Formula & Symmetry & System & measured & Theory & Remark & Result \\
\hline
Ag$_2$MnO$_3$ (silver manganese oxide) & C2/m & - & - & r2SCAN & - & formation energy -1.06 eV per atom \\
yttrium dititanate (Y$_2$Ti$_2$O$_7$) & P2$_1$ & - & Y2Ti2O7 (Fd-3m): density 5030 kg/m³ & r2SCAN & - & density ρ 4.98 g/cm3; decomposition energy (negative if stable) -19 meV per atom; cohesive energy per atom 7.06 eV per atom \\
monoclinic zirconia & - & - & formation enthalpy -1100.6 kJ/mol (baddeleyite) & r2SCAN & - & formation energy -3.74 eV per atom \\
LaGaN$_2$ (lanthanum gallium nitride) & Pna2$_1$ & - & - & r2SCAN & - & net spin moment 0.00 μB per atom \\
CdTiSnSe$_4$Br$_2$(0001) & P3m1 & another cut & - & r2SCAN+rVV10 & - & E$_{surf}$ 0.14 J/m^2 \\
Cu$_2$MoO$_4$ (copper molybdenum oxide) & C2/c & temperature: 900, bands: hse06, carriers: electrons, doping: 19 & - & strained cells' stresses (r2SCAN+U) & - & longitudinal elastic constant supplied to AMSET 101 GPa \\
PZT 50/50 (Pb$_2$ZrTiO$_6$) & I4mm & - & - & r2SCAN, static, by perturbation theory & - & maximum static nonlinear optical coefficient d over all directions for parallel polarisations 13.93 pm/V; d$_{powder}$(ω = 0) 11.77 pm/V \\
Ca$_3$GaN (calcium gallium nitride) & Pm$\bar{3}$m & - & - & r2SCAN & - & volume per atom 22.9 Å³ per atom \\
K$_5$AlO$_4$ (potassium aluminum oxide) & Pca2$_1$ & - & - & HSE06 & - & theoretical E$_g$ (direct) 3.77 eV \\
GaMoO$_3$ (gallium molybdenum oxide) & P6$_3$/mmc & temperature: 300, grain: 20, mass of: Ga, mass: 27.0 & - & Boltzmann equation in r2SCAN+U, with Ga's mass set to 27 & without scattering by spins & b-axis lattice thermal conductivity κ$_l$ at room temperature from Boltzmann transport theory in r2SCAN+U, with one element assigned a different mass 56.81 W/(m K); phonon thermal conductivity in the c direction at room temperature from the BTE with r2SCAN+U force constants and an artificial mass for one element 39.62 W/(m K); r2SCAN+U mean phonon thermal conductivity κ$_{ph}$ from the Boltzmann transport equation for 20 nm grains at room temperature with the mass of one atomic species altered 11.23 W/(m K) \\
AgTiS$_2$ (silver titanium sulfide) & P6$_3$/mmc & - & - & r2SCAN & - & formation energy -1.06 eV per atom \\
rhombohedral PbNb2O6 & R3m & - & - & r2SCAN & - & formation energy -2.60 eV per atom \\